Simulation summary

| Formula | Symmetry | System | Method | Remark | Result | observed |
|---|---|---|---|---|---|---|
| ScBiFe2O6 | R3 | Ti substituting for Sc, 1 in 4 | DFT (PBE) | not the ground state | lattice constant a 5.428 Å; lattice constant c 14.50 Å; mean distance from the doped site to its 6 nearest neighbours 2.014 Å; change in volume per atom 0.314 % | - |
| ordered In0.5Al0.5Sb0.5As0.5 | P3m1 | - | PET-MAD-S 1.6 (machine-learned potential) | - | volume 29 Å³/atom | - |
| ordered Mg0.5Zn0.5SiO3 | I222 | - | SevenNet-0 (machine-learned potential) | - | volume 14 Å³/atom | - |
| titanium tantalum silicide (TiTa2Si6) | C222 | (001)-oriented surface, 19.8 Å film | DFT (PBE) | - | mean distance to the nearest neighbour 2.577 Å; distance between the film's outermost nuclei 17.69 Å; shortest distance between two atoms 2.552 Å | - |
| CCsNS | - | thin film exposing the (100) face, about 8 Å thick, with Se for the outermost S | HSE06@PBE | - | ionization energy 6.0 eV | - |
| AgInBi intermetallic | Imm2 | (010)-oriented surface, 10.6 Å film | DFT (r2SCAN) | - | calculated band gap 0.0 eV | - |
| hafnium zirconium nitride (HfZr2N3) | I4/mmm | (110)-oriented surface, 6.8 Å film | DFT (PBE) | - | density of states within about 0.2 eV of the Fermi level 0.308 states/eV per atom | - |
| GeSi3O8 | Pmmm | - | HSE06@PBE | - | calculated widest gap near the Fermi level 5.585 eV; calculated gap between filled and empty levels 5.585 eV | - |
| ordered Mg0.5Zn0.5O | P3m1 | neutral O vacancy (next to 1 Mg and 3 Zn), 36-atom cell | HSE06@PBE | - | calculated widest gap near the Fermi level 2.915 eV; calculated gap between filled and empty levels 2.915 eV | Mg0.5Zn0.5O (alloy): band gap = 4.5 eV (film, metastable solid solution) |
| magnesium tin oxide (MgSn2O3) | Cmc2_1 | free-standing 2D crystal, 2 layers | PBE+D3(BJ) | - | ionization energy 4.9 eV | - |
| magnesium cadmium zinc oxide (MgCdZnO3) | Imm2 | Cu on the Cd site, 1 in 5 | SevenNet-l3i5 (machine-learned potential) | - | substitution energy 1.5 eV | - |
| rosiaite-type O6PbSb2 | - | W on the Sb site, 1 in 12 | DFT (PBEsol) | - | substitution energy -1.7 eV | - |
| B5NP4 | Cm | neutral B vacancy (site 3 of 5), 30-atom cell, from the pure elements | DFT (PBEsol) | - | defect formation energy 1.6 eV | - |
| quartz-type GeO2 | - | N on the O site, 1 in 18 | DFT (PBE) | - | net spin moment of the cell 1 μB; largest spin moment on one atom 0.306 μB | - |
| PbSSnTe | R3m | - | DFT (r2SCAN) | doubtful: it includes the strain energy of another functional's geometry | energy of formation -0.4 eV/atom | - |
| ruthenium palladium silicide (RuPdSi4) | R-3m | Ge on the Si site (10-fold site), 1 in 16 | DFT (PBE) | - | density of states within about 0.4 eV of the Fermi level 0.367 states/eV per atom | - |
| InGa2N3 | Cmc21 | (100) surface, 9.9 Å film | DFT (PBEsol) | - | electron affinity 4.9 eV | - |
| BaZrGe2 | Pmn21 | (100) surface, 5.8 Å film | DFT-LDA | - | calculated band gap 0.0 eV | - |
| RhCuAl4 | I422 | - | DFT (PBE) | - | lowest optical phonon at the zone centre (negative if imaginary) 136.1 cm⁻¹ | - |
| niobium chromium phosphide (NbCrP) | Pnma | - | DFT (r2SCAN) | - | density of states within about 0.4 eV of the Fermi level 0.476 states/eV per atom; spin polarisation near the Fermi level 9.78 %; largest spin moment on one atom 1.760 μB | - |
| MgAl intermetallic | P2/m | (001)-oriented surface, 7.6 Å film | MACE-MPA-0 (machine-learned potential) | - | surface energy 0.6 J/m2 | - |
| titanium molybdenum selenide (TiMoSe4) | P-6m2 | vanadium on the Mo site, 1 in 4 | rev-vdW-DF2 | - | density of states within about 0.4 eV of the Fermi level 0.471 states/eV per atom | - |
| copper indium sulfide (CuInS2) | P6_3/mmc | neutral In self-interstitial, 32-atom cell | DFT (PBEsol) | - | largest shift of a host atom 0.689 Å | - |
| 1T-GeI2 | - | free-standing 2D crystal, 1 layer | DFT-LDA | doubtful | hole mass (harmonic mean over directions) 0.808 m_e | - |
| magnesium fluoride (MgF2) | - | thin film exposing the (100) face, about 9 Å thick, with Cl for the outermost F | DFT (PBE) | - | electron affinity 3.9 eV | - |
| ordered Ga0.5Al0.5N | Cm | (010)-oriented surface, 6.3 Å film | HSE06@PBE | - | electron affinity 3.3 eV | - |
| InGaPSb | R3m | Ti substituting for Ga, 1 in 7 | DFT-LDA | - | density of states within about 0.4 eV of the Fermi level 0.307 states/eV per atom | - |
| Ni | Fm-3m | (111) surface, 10.0 Å film | DFT (PBE) | doubtful: it includes the strain energy of another functional's geometry | surface energy 1.9 J/m2 | Ni (Fm-3m): mean surface energy = 1.94 J/m² (at melting point, in vacuum, zero creep) |
| γ-CuTi-type AgTi | - | (110)-oriented surface, 4.1 Å film | WC | - | density of states within about 0.2 eV of the Fermi level 1.272 states/eV per atom | - |
| NbTa2O6 | P-3m1 | (10-10) surface, 6.3 Å film | DFT (PBE) | - | mean distance to the nearest neighbour 1.957 Å; distance between the film's outermost nuclei 5.675 Å; shortest distance between two atoms 1.827 Å | - |
| LiAlNi4Se8 | I-4m2 | neutral Se vacancy (next to 1 Al and 3 Ni), 28-atom cell, from the pure elements | MACE-MPA-0 (machine-learned potential) | - | defect formation energy 1.3 eV | - |
| chalcopyrite As2CdSn | - | (110)-oriented surface, 6.5 Å film | DFT (PBEsol) | - | ionization energy 5.0 eV | - |